Simulation summary

r²SCAN run on PtCoO₂ delafossite, Ag substituting for Pt, 25% Ag-doped finished: unit-cell edge length a = 2.830 angstrom, lattice constant c = 17.99 angstrom, mean distance between the dopant and its 2 nearest neighbours = 2.100 angstrom, atomic volume change ΔΩ/Ω0 = 1.690 %
r²SCAN run on α-B (R-3m), P substituting for B (7-fold site), 1 in 48 finished: unit-cell edge length a = 4.931 angstrom, lattice constant c = 12.52 angstrom, mean distance between the dopant and its 7 nearest neighbours = 2.027 angstrom, atomic volume change ΔΩ/Ω0 = 2.899 %
GGA-PBEsol run on TiCo (Pm-3m), Pb substituting for Ti, 1 in 16 finished: unit-cell edge length a = 2.957 angstrom, mean distance between the dopant and its 8 nearest neighbours = 2.679 angstrom, atomic volume change ΔΩ/Ω0 = 1.735 %
r²SCAN run on Bi₂InS₄Cl (C2/m, monoclinic), Si substituting for Bi, 1 out of 6 finished: unit-cell edge length a = 12.66 angstrom, lattice parameter b = 3.854 angstrom, lattice constant c = 9.105 angstrom, mean distance between the dopant and its 3 nearest neighbours = 2.174 angstrom, atomic volume change ΔΩ/Ω0 = 1.119 %
r²SCAN run on TaNb₂Al (P4/mmm, tetragonal), Zr substituting for Ta, 1 out of 8 finished: unit-cell edge length a = 3.407 angstrom, lattice constant c = 6.046 angstrom, mean distance between the dopant and its 14 nearest neighbours = 3.061 angstrom, atomic volume change ΔΩ/Ω0 = 0.673 %
r²SCAN run on Y₃PS₂ (C2/m, monoclinic) finished: unit-cell edge length a = 6.827 angstrom, lattice parameter b = 11.84 angstrom, lattice constant c = 6.850 angstrom, crystallographic density Dx = 4.603 g/cc, mean nearest-neighbour (NN) spacing = 2.763 angstrom, cell angle beta (conventional cell) = 109.4 °
r²SCAN run on TaRh (P4/nmm) finished: unit-cell edge length a = 3.260 angstrom, lattice constant c = 6.031 angstrom, crystallographic density Dx = 14.71 g/cc, mean nearest-neighbour (NN) spacing = 2.615 angstrom, minimum atomic pair distance r_min = 2.615 angstrom
GGA-PBEsol run on CrMnAs (P4/nmm, tetragonal), vanadium substituting for Mn, 1 out of 8 finished: unit-cell edge length a = 3.583 angstrom, lattice constant c = 6.076 angstrom, mean distance between the dopant and its 9 nearest neighbours = 2.598 angstrom, atomic volume change ΔΩ/Ω0 = -0.053 %
r²SCAN run on Rb₃KNa₂Bi₂ (P3m1, trigonal), Te substituting for Bi (site 1 of 2), 1 out of 8 finished: unit-cell edge length a = 5.815 angstrom, lattice constant c = 11.75 angstrom, mean distance between the dopant and its 3 nearest neighbours = 3.461 angstrom, atomic volume change ΔΩ/Ω0 = 0.882 %
r²SCAN+rVV10 run on NbMo3Se6Te2 (P3m1), P substituting for Te (site 1 of 2), 1 in 8 finished: unit-cell edge length a = 3.397 angstrom, lattice constant c = 26.40 angstrom, mean distance between the dopant and its 3 nearest neighbours = 2.405 angstrom, atomic volume change ΔΩ/Ω0 = -0.991 %
HSE run on BaTeO₄ (barium tellurate) (P2₁/c, monoclinic), Se substituting for O (site 3 of 4), 1 out of 32 finished: unit-cell edge length a = 5.959 angstrom, lattice parameter b = 5.120 angstrom, lattice constant c = 15.08 angstrom, mean distance between the dopant and its 2 nearest neighbours = 2.535 angstrom, atomic volume change ΔΩ/Ω0 = 2.444 %
r²SCAN run on Ta₇NbPb (Imm2, orthorhombic) (remark: doubtful: the cells may differ in a second way, such as a distortion that only some of them made, so their differences needn't come from the stated change) finished: unit-cell edge length a = 3.437 angstrom, lattice parameter b = 10.24 angstrom, lattice constant c = 9.569 angstrom
GGA-PBEsol run on Ag3Cu, (110) film, about 8 Å thick ({100} on the underlying cubic axes) finished: unit-cell edge length a = 3.990 angstrom, lattice parameter b = 7.713 angstrom, mean nearest-neighbour (NN) spacing = 2.655 angstrom, thickness d from the bottommost to the topmost atom = 6.076 angstrom
r²SCAN run on La₂Ni₂Ga (C2/c, monoclinic), In substituting for Ga, 1 out of 6 finished: unit-cell edge length a = 9.623 angstrom, lattice parameter b = 5.575 angstrom, lattice constant c = 8.030 angstrom, mean distance between the dopant and its 4 nearest neighbours = 2.783 angstrom, atomic volume change ΔΩ/Ω0 = 1.643 %
GGA-PBEsol run on ErAu₂Sn (I4/mmm, tetragonal) finished: unit-cell edge length a = 4.884 angstrom, lattice constant c = 6.950 angstrom, crystallographic density Dx = 13.62 g/cc, mean nearest-neighbour (NN) spacing = 2.997 angstrom, mean interatomic distance between gold and its 8 nearest neighbouring atoms = 2.997 angstrom
r²SCAN run on YZnSn (P6₃/mmc, hexagonal), Ca substituting for Y (next to 6 Zn), 1 out of 12 finished: unit-cell edge length a = 4.460 angstrom, lattice constant c = 16.17 angstrom, mean distance between the dopant and its 6 nearest neighbours = 2.939 angstrom, atomic volume change ΔΩ/Ω0 = 0.232 %